Simulation summary

Cd2Hg3Te5 in R3m
functional: PET-MAD-S 1.6+D3(BJ) (machine-learned potential)
formation enthalpy: -0.33 eV per atom

Ba6Cu5O15 in R32
functional: DFT-PBEsol
formation enthalpy: -1.56 eV per atom

Rb$_2$UO$_4$ (rubidium monouranate) in I4/mmm, tetragonal
functional: DFT-HSE06
formation enthalpy: -2.76 eV per atom
measured: formation enthalpy = -1922.7 kJ/mol (298.15 K, solution calorimetry)

ordered Hf$_{0.5}$Zr$_{0.5}$PtPd$_2$ in P4/mmm, tetragonal
functional: DFT-PBEsol
formation enthalpy: -0.96 eV per atom